Simulation summary

The reaction [C8H17S]* + Ru(tmm)(CO)3 → [C8H17S]Ru(tmm)(CO)2* + CO (Ru(tmm)(CO)3 = tricarbonyl(trimethylenemethane)ruthenium) at a full inhibitor layer of 1-octanethiol (bound by OctSH → C8H17S* + ½ H2; 5.6 per nm²), less one molecule per cell, on clean TiN(100) (surface cell area 1.78 nm²) was studied in rev-vdW-DF2//r²SCAN+rVV10 (remark: not checked against measurements; from a constrained structure, not a true saddle; its electronic state is in doubt; the reference layer relaxed to a lower form), where its activation barrier relative to the adsorbed state equals 3.49 eV.
The reaction N-H* + Ru(C6H6)(chd) → N-Ru(C6H6)(chd·H)* (Ru(C6H6)(chd) = (benzene)(1,3-cyclohexadiene)ruthenium) on OH/NH-covered β-Si3N4(0001), with 6.0 OH nm⁻² and 6.0 NH nm⁻² (surface cell area 1.50 nm²) was studied in HSE06-D3(BJ)//r²SCAN+rVV10 (remark: r2SCAN+rVV10 missed its lab check on barriers; a higher saddle may lie on the way; a lower path may exist; a spin crossing wasn't calculated; other bonds change too; the saddle may be that of another motion; the slab has a lower form), where its activation barrier relative to the adsorbed state equals 2.78 eV and its apparent barrier (transition state vs. separated reactants) equals 1.99 eV.
Within optB88-vdW//r²SCAN+rVV10, the reaction Mo(cht)(CO)2* + H2 → MoH(CO)2(cht·H)* on non-crystalline HfO2 (OH coverage 6.7 nm⁻²) carrying the Mo(cht)(CO)2* fragment of Mo(cht)(CO)3 → Mo(cht)(CO)2* + CO (surface cell area 1.19 nm²) (remark: not checked against measurements; a barrierless path may exist; a lower path may exist; one patch of a glass that a learned potential made; the precursor's own reaction is doubtful; the reference surface relaxed to a lower form; the saddle may be that of another motion; the surface rearranged as it relaxed) is found to have an activation barrier relative to the adsorbed state of 1.58 eV and an apparent barrier (transition state vs. separated reactants) of 1.45 eV.
Within optB88-vdW//r²SCAN+rVV10, the reaction C2H2N3* + H2O → triazole + OH* at a full inhibitor layer of 1,2,4-triazole (bound by triazole → C2H2N3* + ½ H2; 5.4 per nm²) on bare Cu(111) (1.48 nm² cell) (remark: r2SCAN+rVV10 missed its lab check on layers' densities and losses; from a constrained structure, not a true saddle; includes a rearrangement of the surface; other bonds change too) is found to have an activation barrier relative to the adsorbed state of 0.24 eV.
The reaction Ru(C5H5)* + H2 → RuH* + CpH on amorphous Al2O3 with 7.2 OH per nm², carrying the product of O-H* + RuCp2 → O-Ru(C5H5)* + CpH (1.11 nm² cell) was studied in ωB97M-V//r²SCAN+rVV10 (remark: not checked against measurements; a bond of the adsorbed molecule is much longer than in the gas; a lower path may exist; one patch of a glass that a learned potential made; the slab has a lower form), where its activation barrier relative to the adsorbed state equals 1.43 eV.
Within r²SCAN+rVV10, the reaction Co(CO)3(NO) → Co(CO)2(NO)* + CO on amorphous SiO2 surface with an OH density of 4.1 nm⁻² (surface cell area 1.45 nm²) (remark: this method missed its lab check on barriers; one patch of a glass that a learned potential made; the slab has a lower form) is found to have an activation barrier relative to the adsorbed state of 1.59 eV and an apparent barrier (transition state vs. separated reactants) of 0.89 eV.
The reaction [C6H6N]* + MoCl5 → Cl* + [C6H6N]MoCl4 at a full inhibitor layer of aniline (bound by aniline + OH* → C6H6N* + H2O; 3.8 per nm²) on non-crystalline RuO2 skin on Ru(0001) carrying 3.8 OH groups per nm² (native oxide of ruthenium, modelled) (surface cell area 1.57 nm²) was studied in r²SCAN+rVV10 (remark: not checked against measurements; a structure isn't fully relaxed; from a constrained structure, not a true saddle; one patch of a glass that a learned potential made; the adsorbed precursor is ionized, so this holds only at about one per cell), where its activation barrier relative to the adsorbed state equals 1.13 eV.
The reaction Si2H6 → SiH3* + SiH3* on p(2×2) asymmetric-dimer structure of clean Ge(100) (surface cell area 1.28 nm²) was studied in r²SCAN+rVV10 (remark: this method missed its lab check on barriers; a higher saddle may lie on the way; a lower path may exist; an unconfirmed saddle), where its activation barrier relative to the adsorbed state equals 0.79 eV and its apparent barrier (transition state vs. separated reactants) equals 0.23 eV.